Computed values

Within PBEsol on HSE06 geometries, the S–Au complex (S_Si–Au_Si) in diamond cubic elemental silicon (space group Fd3̄m) (charge +1, spin 1, about C3v symmetry, nucleus: Au with 3 Si at 2.40 Å and 1 S at 2.71 Å, part of the defect and with the most spin) (remark: transition-metal guests' couplings missed their lab check; the ground state is unsure; the orbital term is left out, and may be large) is found to have a ¹⁹⁷Au isotropic hyperfine coupling constant of -19.8 MHz and a ¹⁹⁷Au anisotropic hyperfine coupling b (A∥ = a + 2b) of -8.92 MHz.
Ga-site Au (Au_Ga) in indium gallium zinc oxide (space group P2/m) (Ga and Zn ordered in rows, charge -1, spin 1/2, about Cs symmetry, nucleus: Au with 5 O at 2.07 to 2.35 Å, part of the defect and with the most spin) was studied in PBEsol on HSE06 geometries (remark: transition-metal guests' couplings missed their lab check; the orbital term is left out, and may be large), where its ¹⁹⁷Au isotropic hyperfine coupling constant equals 53.2 MHz and its ¹⁹⁷Au anisotropic hyperfine coupling b (A∥ = a + 2b) equals 19.9 MHz.
Si-site Au (Au_Si) in 4H-carborundum (4H polytype, charge 0, spin 3/2, on the hexagonal site of Si, about C3v symmetry, nucleus: Au with 4 C at 2.12 to 2.13 Å, part of the defect and with the most spin) was studied in DD-PBE0 on HSE06 geometries (remark: transition-metal guests' couplings missed their lab check; the orbital term is left out, and may be large), where its ¹⁹⁷Au isotropic hyperfine coupling constant equals -63.1 MHz and its ¹⁹⁷Au anisotropic hyperfine coupling b (A∥ = a + 2b) equals -0.13 MHz.
Al-site Au (Au_Al) in α-aluminum(III) oxide (charge -1, spin 1/2, about C1 symmetry, nucleus: Au with 6 O at 2.05 to 2.42 Å, part of the defect and with the most spin) was studied in r2SCAN on HSE06 geometries (remark: transition-metal guests' couplings missed their lab check; the orbital term is left out, and may be large), where its ¹⁹⁷Au isotropic hyperfine coupling constant equals -144 MHz and its ¹⁹⁷Au anisotropic hyperfine coupling b (A∥ = a + 2b) equals -25.3 MHz.